{"formula": "Au2CaSiSe2Te2", "sg": "C2, monoclinic", "xc": "PET-OMAD-S+D3(BJ) (machine-learned potential)", "frequency of the lowest Γ-point optical mode (negative values denote imaginary frequencies) [cm⁻¹]": 23.49}